Simulation summary

amorphous Ga-Zn-O with Ga:Zn = 1:5, Zn atom (bonded to 3 O and 1 H; to 4 O without the defect; 1.64 Å from the defect) at an O vacancy holding two H (charge 0; as two H on metals; the missing O was bonded to 4 Zn; nearest metals Zn at 1.6 Å, Zn at 2.1 Å, Zn at 2.1 Å, Zn at 2.7 Å and Zn at 3.5 Å) by DFT (r2SCAN) (remark: not checked against measurements; a learned potential made the glass; includes a lasting rearrangement of the glass; with the core hole its sign may differ) -> Zn 1s binding energy shift without final-state effects, relative to the Zn average in the defect-free film 0.43 eV, ΔEB(Zn 1s, initial state) with respect to the same site in the defect-free cell 0.59 eV